Computed values

compound, symmetry, theory, bulk modulus B [GPa]
Nb4C3N2, C2/m, PET-OMAD-S (machine-learned potential), 229